DFT results

* calcium magnesium oxide (CaMg₄O₅) (No. 166): DFT (PBEsol) heat of formation -2.82 eV atom⁻¹
* Cd2SeTe (P3m1), (11-20) surface, 6.7 Å film: HSE06@PBE EA 3.70 eV
* ordered SnS₁.₅Se₀.₅ (No. 6), sheet, 4L: PBEsol+D3(BJ) (remark: doubtful) IP 6.28 eV
* CdCl2 (R-3m), sheet, 1 layer: revPBE+D3(BJ) IP 8.03 eV
* CdZn2Se3 (P3m1), neutral Cd-on-Zn antisite (site 4 of 4), 48-atom cell: PBE0@PBE calculated largest gap near EF 2.425 eV, calculated electronic gap between occupied and empty levels 2.425 eV
* ordered W₀.₈Mo₀.₂(0001) slab (No. 166), 9.1 Å thick film: DFT (PBEsol) specific surface energy 3.89 J/m^2
* ZrTi5N6 (C2/m): DFT (PBE) DOS near EF (about ±0.4 eV) 0.430 states/eV per atom
* rhombohedral Bi2Se3 (R-3m), sheet, 3 layers: PBEsol+D3(BJ) EA 4.97 eV
* ordered Ga₀.₅In₀.₅N (No. 156), point defect Si_In, on 1 of 9 sublattice sites: AM05 (remark: doubtful: it includes the strain energy of another functional's geometry) substitution energy E_sub -2.49 eV
* Sr-Au compound SrAu₂ (No. 191), neutral point defect Auᵢ, 36-atom cell, Sr-rich growth conditions: revTPSS (remark: doubtful: it includes the strain energy of another functional's geometry) E_f 1.27 eV
* MoN (P63/mmc), Bi substituting for Mo (site 1 of 2), 1 in 16: DFT (PBEsol) DOS near EF (about ±0.4 eV) 0.415 states/eV per atom
* MoSeTe (No. 186): LDA (VWN) harmonic mean of the directional hole effective masses 1.171 m_0
* BaCd2Sb2 (P-3m1), (10-11) surface, 11.0 Å film: DFT (PBEsol) IP 3.79 eV
* Ge₆Si (No. 12), point defect Al_Ge (site 3 of 6), on 1 of 36 sublattice sites: GFN1-xTB (tight binding) calculated electronic gap between occupied and empty levels 0.000 eV
* Ge3Si3N8 (P-6), C substituting for N (next to 3 Ge), 1 in 16: DFT (PBE) (remark: doubtful) calculated electronic gap between occupied and empty levels 0.377 eV
* iron selenide (FeSe) (No. 186): DFT (PBE) (remark: not the ground state) calculated energy band gap 0.00 eV
* Fe-Ni compound Fe₃Ni₂ (No. 12), (110) surface plane, 7.5 Å thick film: DFT (PBEsol) electron work function 4.48 eV
* In-Bi compound InBi (No. 129), (100) surface plane, 14.9 Å thick film: DFT (PBEsol) electron work function 4.11 eV
* ordered W₀.₅Mo₀.₅Se₂ (No. 59), sheet, 3L: r2SCAN+D3(BJ)-ATM EA 3.93 eV
* CdSc2Se4 (P-42m): DFT (PBE) mean clamped-ion dielectric constant 6.061, isotropically averaged refractive index n(λ → ∞) 2.462
* Cd₅S₂Se₂Te (No. 119): DFT (PBEsol) electron effective mass 0.06 m_0
* CuC2N2S2, Li substituting for Cu in a sheet, 1 in 5: DFT (r2SCAN) substitution energy E_sub -1.73 eV
* LiSbTe₂(100) slab (No. 113), 11.0 Å thick film: SevenNet-0 (machine-learned potential) (remark: doubtful: the cell's symmetry or starting geometry may have kept it from a lower structure) specific surface energy 0.17 J/m^2
* lanthanum manganese silicide (LaMn₂Si₂) (No. 139), (101) surface plane, 7.5 Å thick film: DFT (PBE) specific surface energy 1.59 J/m^2
* ordered W₀.₅Mo₀.₅Te₂ (No. 11), point defect Se_Te (site 3 of 4), on 1 of 16 sublattice sites: r2SCAN+rVV10 DOS near EF (about ±0.4 eV) 0.286 states/eV per atom
* scandium zinc aluminum oxide (ScZnAlO₄) (No. 160), (112̄0) surface plane, 6.4 Å thick film: DFT (PBEsol) IP 6.13 eV
* indium vanadium carbide (InVC₂) (No. 156): DFT-LDA DOS near EF (about ±0.4 eV) 0.372 states/eV per atom
* monoclinic KO3Cl (P21/m), (010) surface, 5.6 Å film: BLYP IP 6.82 eV
* scandium copper indium oxide (ScCu₃In₂O₆) (No. 12), (010) surface plane, 4.9 Å thick film: DFT (PBEsol) IP 4.66 eV
* Nb3CN2 (Immm), (010) surface, 8.8 Å film: LDA (VWN) DOS near EF (about ±0.2 eV) 0.475 states/eV per atom
* lanthanum yttrium niobium oxide (La₂YNbO₇) (No. 40): DFT (r2SCAN) calculated energy band gap 3.42 eV
* BiSbSeTe₂, point defect P_Te (site 2 of 4) in a sheet, on 1 of 8 sublattice sites: PBE+D3(BJ) (remark: doubtful) total spin moment ms of the cell 0.907 μ_B